First-principles data

According to r2SCAN+rVV10, one P atom on free-standing monolayer 1H-WS2 with one S vacancy in the upper face (at the transition state for passing through) (remark: bonds of the sheet break open; new bonds form within the sheet; a lower path may be missing) has a ΔE_def of the membrane of 5.96 eV and a net magnetic moment of 1 μB.